Computed values

Q: What does r2SCAN+U give for the (10-1) surface of Sr2NiUO6 (P21/c) (ending in half a plane of O over half a plane of O and O)?
A: The γ_surf is 1.1 J m-2.

Q: What does r2SCAN+rVV10 give for the (010) surface of Bi(HSeO3)(SeO3) (Cmc21) (ending in O over H)?
A: The γ_surf is 0.3 J m-2.

Task: estimate the r2SCAN+rVV10 result for a (1 1 0) slab of orthorhombic potassium zinc chloride (K2ZnCl4) (Pna21) (top layer 2 Cl, then K).
Answer: γ_surf 0.2 J m-2

Task: estimate the r2SCAN result for the (001) surface of Mg3Ag4 (I4/mmm) (ending in Ag over Mg).
Answer: γ_surf 1.1 J m-2

Q: What does r2SCAN give for the (01-12) rhombohedral Mg13Ir3 surface (R-3c) (top layer half a plane of Mg, then 2 Mg)?
A: The γ_surf is 1.0 J m-2.

Q: What does r2SCAN+rVV10 give for the (0 1 -1) triclinic Co(C4H6N8)(N3)2 surface (P-1) (top layer HN3, then CHN3)?
A: The γ_surf is 0.2 J m-2.

Q: What does r2SCAN give for the (20-1) surface of K4Ti3S14 (C2/c) (ending in half a plane of K2S4 over S, Ti, S, S, S, K, S, Ti, S, K, S, S, S, Ti, S, K2S4 and S)?
A: The γ_surf is 0.3 J m-2.

Q: What does r2SCAN give for the (10-1) surface of LaPt2Ge2 (P21/c) (ending in half a plane of Pt over Pt, LaGe, Ge, Ge, LaGe, Pt, 2 Pt and Pt)?
A: The γ_surf is 1.2 J m-2.

Q: What does r2SCAN give for the (1 1 1) monoclinic Ca3Ir2C surface (C2/c) (top layer Ca, then Ca and Ca)?
A: The γ_surf is 0.8 J m-2.

Task: estimate the r2SCAN result for the (130) surface of CaSnO3 (Cmcm) (ending in CaO over 2 O).
Answer: γ_surf 1.1 J m-2

Q: What does r2SCAN give for the (1 1 1) orthorhombic YTaN2 surface (Pnma) (top layer N, then Y, Ta, N, YTa and 4 N)?
A: The γ_surf is 1.8 J m-2.

Q: What does r2SCAN+rVV10 give for the (1 0 0) rock-salt strontium selenide surface (Fm-3m) (top layer SrSe, then SrSe)?
A: The γ_surf is 0.5 J m-2.

Task: estimate the r2SCAN result for a (0 0 1) slab of monoclinic CsVO2(SeO3) (P21) (top layer O, then Se and O).
Answer: γ_surf 0.2 J m-2

Q: What does r2SCAN+rVV10 give for a (1 0 1) slab of tetragonal neptunium tetrachloride (NpCl4) (I41/amd) (top layer Cl, then Cl and 2 Cl)?
A: The γ_surf is 0.2 J m-2.

Task: estimate the r2SCAN result for the (001) surface of MgGe2O5 (P-1) (ending in half a plane of Ge over O).
Answer: γ_surf 1.5 J m-2

Task: estimate the r2SCAN result for the (102) surface of BaLa2ZnS5 (I4/mcm) (ending in La over S).
Answer: γ_surf 0.6 J m-2